Calculated properties

Q: What does rev-vdW-DF2//r2SCAN+rVV10 give for the reaction GaCl3(CO)* + CO(g) → GaCl3(CO)2* at a top Ga atom (originally bonded to 3 O) on clean β-Ga2O3(010) surface (1.37 nm² surface cell) (remark: not checked against measurements; a state may be metastable; the surface is metastable, as it has a lower form)?
A: The ligand uptake energy (negative = exothermic) is 0.10 eV.

Q: What does rev-vdW-DF2 give for Si2Cl6* → 2 SiCl3* at the Si-terminated tetragonal MoSi2(112) surface covered beforehand by 4.8 Br per square nanometre (surface cell area 1.24 nm²) (remark: the surface itself rearranges; the layer rearranges into a higher form than its reference, and a lower one may exist; the barrier may be too low, as DFT didn't follow the whole path; DFT didn't follow the whole path)?
A: The d(Si–Si) at the saddle point for the bond being cleaved is 3.16 Å, the abs(ν_imag) at the TS, rigid slab is 69 cm⁻¹, the net Bader charge of the adsorbate at the transition state is -0.96 e and the zero-point energy contribution to the forward activation barrier is -0.05 eV.

Q: What does HSE06 on r2SCAN+rVV10 geometries give for monoclinic (P21/c) Hf0.5Zr0.5O2 with C on 3.12% of the anion sites and compensating vacancies on 3.12% of the O sites (stress-free, one quasi-random Hf16Zr16C2O60 cell) (remark: not checked against measurements)?
A: The total energy relative to the ferroelectric orthorhombic phase (Pca21) is -61.5 meV per formula unit.

Task: estimate the HSE06 at r2SCAN's lattice result for an O–Sn defect pair (O(P)–Sn(In)) in zinc-blende InP (space group F-43m) (defect charge 0, point group C3v).
Answer: mean O–In distance over 3 neighbors of the defect O atom in a 64-site cell with one k-point 2.175 Å

Task: estimate the PBEsol result for the band of the O-H stretch of hydrogen-bonded OH bonded to three Al (3 modes per cell) at the reacting site before the step O-H* + SiMe3(NMe2) → O-SiMe3* + HNMe2 on hydroxylated (1-102) face of α-Al2O3 with 4.1 singly coordinated and 4.1 multiply coordinated OH groups per nm² (cell area 1.2 nm²) (remark: not checked against measurements; rough, from few k-points).
Answer: total in-plane IR intensity per cell (both components added) 6000 km/mol

Task: estimate the ωB97M-V//ωB97X-D3(BJ) result for gaseous Ni(PH3) (name: (phosphine)nickel).
Answer: energy change of the anion on relaxation from the neutral geometry (anion consists of weakly bound fragments) -0.33 eV

Task: estimate the r2SCAN on HSE06 geometries result for a Si–vacancy defect pair (Si(Ga)–V(P)) in zinc-blende GaP (charge +1, spin 1/2, about Cs symmetry, nucleus: Ga with 4 P at 2.35 to 2.39 Å, 3.9 Å from the atom with the most spin) (remark: this charge is never the stable one).
Answer: site spin magnetisation (Voronoi-cell integration) 0.020 electrons

Q: What does r2SCAN give for an O atom (bonded to 1 In, 1 Ga and 2 Zn; 3.78 Å from the defect) at an O vacancy (charge +2; the missing O was bonded to 1 In and 2 Ga; nearest metals Ga at 2.0 Å, In at 2.1 Å, In at 2.8 Å, Ga at 3.0 Å and Ga at 3.1 Å) in a-InGaZnO4 (cooling rate 270 K/ps) (remark: not checked against measurements; a learned potential made the glass; without the cell's charged background, about 0.2 eV higher per unit of positive charge; with the core hole its sign may differ)?
A: The initial-state chemical shift of the O 1s binding energy from its mean in the defect-free film is 0.57 eV and the initial-state contribution to the O 1s binding energy shift, referenced to the same atom with no defect present is 0.04 eV.

Task: estimate the rev-vdW-DF2 result for the band of the rock of CH3 bonded to Si (mixed with the antisymmetric Si-C stretch of CH3 bonded to Si; the 2nd highest in wavenumber of 3 such; 2 modes per cell) at the reacting site before the step O-SiMe3* + MgCp2 → O-Mg(C5H5)* + Si(C5H5)Me3 (earlier: SiMe3(NMe2) binds at O-H and loses NMe2 as HNMe2) on α-cristobalite SiO2(101) with a single-silanol density of 4.9 nm⁻² (cell area 1.6 nm²) (remark: such values missed their lab check in r2SCAN+rVV10).
Answer: intensity-weighted band centre (harmonic) 748 cm⁻¹

Task: estimate the result of a mean-field microkinetic model on optB88-vdW//rev-vdW-DF2 (worse than guessing on published processes) for thermal ALD of CuAl2 on Al/Cu-terminated θ-CuAl2(101) from [CuI]3, then Al(N(CH3)2)3, then H2 (doses: 10 Pa for 2 s then 100 Pa for 10 s then 100 Pa for 10 s, with 5 s purges) (remark: this model missed its lab check; growth may be false or begin too cold, as the functionals may put it too far downhill; growth from the precursor alone may be false; saturation is unsure, as dense layers rebuild the surface; unlimited, CVD-like growth from an endless supply of gas, off the film's composition, with solid CuI favoured).
Answer: net per-cycle Al growth at 100 °C 0.00 atoms/nm² and net per-cycle Cu growth at 100 °C 1.8 atoms/nm²

Q: What does rev-vdW-DF2 give for adsorbed Si2H6 on the silicon-terminated (10-12) surface of NbSi2 already bearing 3.9 N(CH3)2 per square nanometer (surface cell area 1.53 nm²) (remark: this method missed its lab check on clean surfaces; the layer rearranges into a higher form than its reference, and a lower one may exist; an adsorbed state may be short-lived; it may split as it lands)?
A: The E_ads − E_ads(clean surface), positive if weaker is 0.65 eV.

Q: What does PBEsol give for the band of the symmetric C-H stretch of CH3 bonded to three Mo (one mode per cell) at the reacting site after the step OMe* → O* + CH3* (earlier: OMe is adsorbed alone) on pristine Mo(110) slab (cell area 1.1 nm²) (remark: such values missed their lab check in r2SCAN+rVV10; the product may have lower forms)?
A: The harmonic frequency ω is 2556 cm⁻¹.

Task: estimate the HSE06 result for polar orthorhombic (Pca21) HfO2 with Sr on 6.25% of the cation sites and Nb on 12.5% of the cation sites (stress-free, one quasi-random Hf26Nb4Sr2O64 cell).
Answer: mean static dielectric constant at fixed strain 26.1, clamped static relative permittivity along a (long axis) 21.1, ε_22(0), electronic plus ionic, at fixed strain 30.0 and polar-axis (c) static dielectric constant, strain-clamped 27.2

Q: What does r2SCAN-D4//ωB97X-D3(BJ) give for the gas-phase ion-pair formation e⁻ + B(NH2)(NHtBu)2 → B(NHtBu)2⁺ + NH2⁻ + e⁻ (remark: not checked against measurements)?
A: The thermodynamic energy threshold E_thr at 0 K is 9.22 eV.

Task: estimate the G0W0@ωB97X-D3(BJ)//ωB97X-D3(BJ) result for gaseous Ni(C2H4)(CO)3 (name: tricarbonyl(ethylene)nickel) (remark: not checked against measurements).
Answer: binding energy of occupied level 1 counted down from the HOMO, degenerate levels counted once 7.9 eV, binding energy of occupied level 2 counted down from the HOMO, degenerate levels counted once 8.2 eV, binding energy of occupied level 3 counted down from the HOMO, degenerate levels counted once 9.0 eV, binding energy of occupied level 4 counted down from the HOMO, degenerate levels counted once 11.1 eV, binding energy of occupied level 5 counted down from the HOMO, degenerate levels counted once 13.3 eV and binding energy of occupied level 6 counted down from the HOMO, degenerate levels counted once 14.6 eV

Q: What does LAK on r2SCAN geometries give for Cl:CdS in the wurtzite (P6₃mc) structure at [Cl] = 5.5×10²⁰ cm⁻³, i.e. 2.78% of the S sites (ordered neutral dopants, r2SCAN+rVV10 lattice parameters of the pristine host, spin-orbit coupling neglected) (remark: not checked against measurements)?
A: The free electrons per dopant is 1.

Q: What does HSE06 give for a Ba-for-Zn substitution (Ba(Zn)) in Zn4SeS3 (space group P-43m) (alloy with ordered site occupancies) (remark: a further charge may be stable)?
A: The stable dopant charge state q (the only one) is 0.00 e.

Task: estimate the HSE06 on r2SCAN geometries result for an O atom (bonded to 4 In at 2.11 to 2.37 Å) in amorphous In-Ga mixed oxide with a molar In-to-Ga ratio of 2:1 (non-defective cell, melt-quench realization 8) (remark: such values missed their lab check; a learned potential made the glass).
Answer: NQCC C_Q for ¹⁷O 2.05 MHz

Task: estimate the harmonic transition-state theory on optB88-vdW//rev-vdW-DF2 result for the elementary step CH3CH2I* → C2H5* + I* on Cl-covered Ru(0001) with 5.9 preadsorbed Cl atoms per nm² (surface cell area 1.02 nm²) (remark: the same calculation in rev-vdW-DF2 missed its lab check on clean surfaces' barriers; any barrier to entering the layer is left out).
Answer: log10(reaction probability per collision from the gas) at 300 °C, site blocking by the layer ignored -2.0

Task: estimate the r2SCAN result for an O atom (bonded to 1 In and 2 Ga; 2.72 Å from the defect) at an O vacancy with one H 3.4 Å away (charge -1; as H on metal; the missing O was bonded to 3 In and 1 Zn; the metals nearest to the vacant site are Ga at 1.6 Å, In at 1.7 Å, In at 2.4 Å, Zn at 3.0 Å and In at 3.6 Å) in amorphous In-Ga-Zn oxide (In:Ga:Zn = 2:1:1) (remark: not checked against measurements; a learned potential made the glass; metals trap two of the electrons, and in HSE06 such forms are almost never as stable as charge +1; without the cell's charged background, about 0.2 eV higher per unit of positive charge; with the core hole its sign may differ).
Answer: initial-state chemical shift of the O 1s binding energy from its mean in the defect-free film -0.08 eV and initial-state contribution to the O 1s binding energy shift, referenced to the same atom with no defect present 0.03 eV

Q: What does HSE06 give for Mg on Hf's site next to interstitial H in HfZrO4 (space group Pc) (net spin 1 μB at charge 0 and 0 μB at charge -1, in a metastable form at charge 0) (remark: one charge is never the lowest (negative U); the host also self-traps holes; from an extrapolated curve; such barriers missed their lab check, and real ones can be far lower)?
A: The classical activation energy for hole capture at charge -1, from the CC diagram is 0.09 eV and the ΔE_b for h⁺ capture (Marcus), initial charge state -1 is 0.12 eV.

Q: What does r2SCAN give for a Pd-for-Sn substitution (Pd(Sn)) in rutile SnO2 (space group P4_2/mnm) (net magnetization 0 μB (q = 0), 1 μB (q = -1)) (remark: one charge would lose its carrier to a band; such barriers missed their lab check, and real ones can be far lower)?
A: The classical barrier for electron capture at charge state 0 (configuration-coordinate diagram) is 0.47 eV and the classical activation energy for hole capture at charge -1, from the CC diagram is 0.46 eV.

Q: What does r2SCAN ΔSCF give for a Zn atom (neighbours O at 1.92, 1.96 and 2.00 Å; H at 1.65 Å; nearest metal Zn at 2.62 Å; 1.65 Å from the defect) at an O vacancy holding one H (charge +1; as H on metal; the missing O was bonded to 1 Ga and 3 Zn; nearest metals Zn at 1.8 Å, Zn at 1.9 Å, Zn at 2.8 Å, Ga at 3.0 Å and Zn at 3.2 Å) in amorphous Ga-Zn mixed oxide with a molar Ga-to-Zn ratio of 1:2 (remark: not checked against measurements; a learned potential made the glass; includes a lasting rearrangement of the glass; without the cell's charged background, about 0.2 eV higher per unit of positive charge)?
A: The Zn 2p XPS binding energy shift vs. the mean over Zn atoms in the defect-free film is 0.34 eV.

Q: What does r2SCAN+rVV10 give for an O atom (in CH2O; bonded to C, and to Si of the surface) of reacted HCHO (inserted into a surface Si-Si bond) on (2×1)-reconstructed Si(100) surface with each dimer atom capped by one Cl (adsorption density 0.85 nm⁻²) (remark: other products may be lower)?
A: The bond distance R(O–C) is 1.43 Å, the r(O_ads–Si_surf) is 1.64 Å and the perpendicular height above the outermost heavy atom of the adsorbate-free substrate is -1.1 Å.

Q: What does HSE06 on r2SCAN+rVV10 geometries give for Be-Sn codoped zincblende GaN with 12.5% and 12.5% of the cations replaced, respectively (unstressed, disorder represented by a single Ga36Be6Sn6N48 quasirandom cell) (remark: this method missed its lab check)?
A: The calculated E_gap (counting any defect levels) is 2.57 eV.

Task: estimate the PBEsol on rescaled r2SCAN geometries result for an unsupported (0001) film with a thickness of 1.16 nm, made of Ti (space group P6_3/mmc) (at 300 K, for charge transport in the [11-20] direction in a slab of 5 atomic planes) (remark: not checked against measurements; functionals differ widely on its moments).
Answer: ballistic Landauer conductance per width 14.3 G₀/nm, G_ballistic/A 0.966 ×10¹⁵ S/m², (G_bal/A)/(G_bal/A)_bulk 1.48 and fraction of bulk conductivity at the same constant scattering time 1.33

Q: What does PBEsol on r2SCAN geometries give for an extra In atom in amorphous SiOₓ with x = 1.75 (charge +1, mean over cells) (remark: not checked against measurements; the glass is a bond-switching model)?
A: The diffusion barrier for 10 Å of travel starting at the global-minimum site is 0.95 eV.

Q: What does DD-PBE0 on HSE06 geometries give for a S–vacancy defect pair (S(C)–V(Si)) in 4H-SiC (4H polytype, charge 0, spin 1, on the hexagonal site of C and the hexagonal site of Si, about Cs symmetry, nucleus: S with 3 Si at 2.16 to 2.17 Å, part of the defect, 3.04 Å from the atom with the most spin) (remark: the isotropic part lacks core polarization)?
A: The ³³S Fermi contact hyperfine coupling is -7.02 MHz and the ³³S axial hyperfine coupling constant b (where A∥ = a + 2b) is 0.18 MHz.

Q: What does G0W0@ωB97X-D3(BJ)//ωB97X-D3(BJ) give for gaseous GeCl2(OiPr) (name: dichloro(isopropoxo)germanium) (remark: not checked against measurements)?
A: The binding energy of occupied level 25 counted down from the HOMO, degenerate levels counted once is 24.9 eV, the binding energy of occupied level 26 counted down from the HOMO, degenerate levels counted once is 25.5 eV and the binding energy of occupied level 27 counted down from the HOMO, degenerate levels counted once is 31.1 eV.

Task: estimate the DD-r2SCAN + one-dimensional multiphonon theory with HSE06 coupling result for a Ge–vacancy defect pair (Ge(Al)–V(N)) in wurtzite AlN (net magnetization 0 μB (q = -2), 1 μB (q = -3)) (remark: such values missed their lab check badly, and real capture can be far faster).
Answer: σ_n(T = 300 K) for direct multiphonon capture of an electron at a defect of charge -2 3.4e-20 cm²

Task: estimate the r2SCAN result for V_O with added F near the a-Al2O3/a-SiO2 interface (1.7 Å deep in a-SiO2, measured from interface 1) (remark: one site in one model; not checked against measurements).
Answer: F binding energy relative to interstitial F 4.7 Å into a-SiO2, positive if bound, E_F at the VBM of a-Al2O3 4.20 eV and fluorine binding energy with respect to interstitial F 4.7 Å into amorphous SiO2 (positive = bound), Fermi level in the middle of the amorphous Al2O3 band gap 3.42 eV

Task: estimate the r2SCAN+rVV10 result for the reaction La-O + H2O → La-OH + H-O of one molecule with one La-O bond in a-La2O3 (at a typical 2.35 Å La–O bond (attacked La with CN = 6 to O, leaving O bound to 4 La, angles 92°, 100° and 159° to the bond), final state) (remark: a learned potential made the glass; other bonds change too; the molecule splits at another bond first; the attacked bond doesn't fully break).
Answer: d(La–O) between the attacked and leaving atoms 2.57 Å, d(La–O) between the attacked atom and the O from the molecule 2.55 Å, separation of the migrating hydrogen from the molecule-derived oxygen 3.60 Å and internuclear distance r from the migrating H to the leaving-group O 0.99 Å